When the step Ru(acac)2(CO)2* → Ru(CH3C(O)CHC(CH2)O)(acac)(CO)2* + H* on the (10-15) face of ruthenium precovered by 10.6 B atoms per nm² (1.69 nm² cell, acac: acetylacetonate) is calculated with rev-vdW-DF2 (remark: this method missed its lab check on clean surfaces' barriers; the search may have missed a lower arrangement of the layer), the apparent activation barrier, referenced to the gas-phase reactant is -2.44 eV. When Zr-site Sr next to an interstitial H atom in baddeleyite (zirconia) (lowest formation energy configuration for each q) is calculated with HSE06 (remark: the pair may not be bound; it may have changed its form; not checked against measurements), the change in defect formation energy at -2% biaxial strain in the (001) plane for charge state -3, with the Fermi level at the VBM is 504 meV. When an O atom (bonded to 2 Ga and 1 Zn at 1.82 to 1.95 Å) in amorphous In-Ga-Zn oxide (In:Ga:Zn = 1:4:1) (defect-free, quenched sample 4) is calculated with LAK on r²SCAN geometries (remark: such values missed their lab check; a learned potential made the glass), the ¹⁷O quadrupolar coupling constant C_Q is 4.38 MHz. We ran HSE06 on In-site Na in c-indium oxide (In site surrounded by 6 O atoms averaging 2.19 Å away, m_tot(q = +1) = 1 μB, m_tot(q = 0) = 0 μB) (remark: the same atoms are lower as another defect) and found that its ΔQ (+1/0) is 2.87 amu^½ Å and its maximum ionic displacement between the +1 and 0 charge states is 0.18 Å. We ran PBEsol ΔSCF on r²SCAN+rVV10 geometries on a Cl atom (in ClSi; bonded to Si) of reacted Si2Cl6 (split into Cl3Si (on Pd), 2 × Cl (on Pd) and ClSi (on Pd)) on bare Pd(111) slab (surface concentration Γ = 0.95 nm⁻²) (remark: not checked against measurements; other products may be lower) and found that its ΔBE(Cl 2p3/2) vs. Cl bonded to Si in Si2Cl6(g) (adsorbate-free surface work function Φ added) is -1.95 eV. When gaseous WHF (name: fluorohydridotungsten) is calculated with binary-encounter-Bethe (BEB) theory on G0W0 levels//ωB97X-D3(BJ) (remark: not checked against measurements), the peak electron-impact TICS is 7.77 Å² and the electron energy at the peak of the ionisation cross section is 72 eV. We ran r2SCAN on an added boron atom in amorphous TaN (in one cell, at the highest saddle of the easiest endless path, with nearby atoms N 2.02, N 2.09, Ta 2.14, Ta 2.20, Ta 2.21, Ta 2.36, Ta 2.43 Å away) (remark: a learned potential made the glass) and found that its imaginary wavenumber of B with the host held fixed, lowest of its three modes is 219 cm-1, its partial-Hessian vibrational frequency (only the B atom displaced, middle of three modes) is 655 cm-1 and its boron vibrational wavenumber in the fixed host (highest of three modes) is 752 cm-1. We ran HSE06-D3(BJ)//r²SCAN+rVV10 on the etch step (*N)2(*NH)SiCl + HF(g) + H2O(g) → (*N)2SiClF···*NH2 + H2O(g) (HF adding across the Si-N back bond (to *NH), with H2O as the proton's relay) on β-phase Si3N4 (0001) surface functionalized with NH2 at 6.0 groups/nm² and NH at 6.0 groups/nm² (simulation box with 1.50 nm² in-plane area) (remark: not checked against measurements; includes a rearrangement after desorption; other bonds change too) and found that its desorption energy of the gas-phase product is -1.14 eV.